HfZr₄Ti₃Si₈ (No. 6) / DFT (PBE) / minimum first-shell distance around Ti 2.597 Å / maximum first-shell bond length around titanium 2.829 Å
BiVTe4 (P-6m2) / PBE+D3(BJ) / lattice parameter along the a axis 3.630 Å / lattice parameter c 14.26 Å / mass density 7.859 g cm⁻³ / average nearest-neighbor distance 2.927 Å
K3Ta2NbSe9 (P4/mmm) / DFT (PBEsol) / formation energy -0.76 eV atom⁻¹
Fe₇Co₅Ni₂ (No. 10), -2% [001] uniaxial strain / MACE-MPA-0 (machine-learned potential) / E(ε) − E(0) 1.997 meV atom⁻¹ / longitudinal stress in uniaxial tension (+) or compression (−) -2.796 GPa
Ga₂CuIn (No. 123) / DFT (PBEsol) / cell volume per atom 17.4 A^3/atom
HfNb₂VO₈ (No. 65), [001] axis strained by +1.6%, remaining dimensions unchanged / optB86b-vdW (remark: doubtful: the average over energy may be far from the value at the Fermi level itself, and can even change the other way) / density of electronic states g(E) within roughly 0.4 eV on either side of the Fermi level 0.412 states/eV per atom
BiSbS₃, two-dimensional crystal, ε_biax = +2.4% in plane / GLLB-SC / computed bandgap 1.48 eV
LaCo₂B₂ (No. 139), (001)-plane biaxial strain: +1.6%, cell clamped out of plane / DFT (PBEsol) / density of electronic states g(E) within roughly 0.2 eV on either side of the Fermi level 0.445 states/eV per atom / E(ε) − E(0) 8.034 meV atom⁻¹ / half-trace of the in-plane stress tensor (compression negative) 6.090 GPa